Simulation summary

interstitial H in amorphous InGaZnO4 (cooled at 270 K/ps), charge -1, with H bonded to Zn at 1.71 Å, In at 1.80 Å, and 2.66 Å from the nearest O | r2SCAN meta-GGA (remark: a learned potential made the glass; this method's wavenumbers just missed their lab check) | highest harmonic wavenumber of H 1787 cm^-1 | net charge on H by Bader partitioning -0.42 e
clean (111) facet of Cu, reaction Ta(NMe2)5 → C10H29N5Ta* + H* (by C-H scission; Ta(NMe2)5 = pentakis(dimethylamido)tantalum) at a full inhibitor layer of butanethiol (bound by BuSH → C4H9S* + ½ H2; 6.1 per nm²), 1.48 nm² slab cell, gas phase at 10 Pa | transition-state theory on rev-vdW-DF2//r²SCAN+rVV10 (remark: not checked against measurements; a surface atom is drawn up, over an unknown barrier; from a constrained structure, not a true saddle; with estimated vibrations) | base-10 logarithm of the unimolecular rate constant from the adsorbed state in s⁻¹ at 250 °C -35.1
Os (space group #194), free-standing (112̄0) slab, 1.78 nm thick,, 13-atomic-layer film with current flowing along [11̄00] at 300 K | RPBE on rescaled r²SCAN geometries (remark: not checked against measurements; the relaxation wasn't fully converged; functionals differ widely on its moments) | width-normalised ballistic conductance for a chemical potential shift of -0.2 eV 13.8 G₀/nm | width-normalised ballistic conductance for a chemical potential shift of -0.1 eV 14.3 G₀/nm | width-normalised ballistic conductance for a chemical potential shift of +0.1 eV 15.7 G₀/nm | width-normalised ballistic conductance for a chemical potential shift of +0.2 eV 16.2 G₀/nm
fluorinated (0001)-oriented alpha-phase Al₂O₃, fluorine areal density 15.3×10¹⁴ cm⁻², reaction Al* + 3 F* + 2 Si(CH3)3(OCH3)(g) → Al vacancy + AlF(OCH3)2(g) + 2 SiF(CH3)3(g) at a top Al atom (originally bonded to 3 O and 3 F), surface area of 1.37 nm² per cell | HSE06-D3(BJ)//r²SCAN+rVV10 (remark: r2SCAN+rVV10 missed its lab check on which materials etch) | overall reaction energy, normalised to the number of atoms removed 4.54 eV